| Crystal | Space group | Functional | Result |
|---|---|---|---|
| triclinic C13H14N4O5 | P-1 | DFT-HSE06 | calculated least direct gap 2.97 eV; calculated band gap with spin-orbit coupling 2.96 eV |
| rhombohedral Rb3La3USe8 | R-3m | DFT-HSE06 | calculated least direct gap 2.74 eV |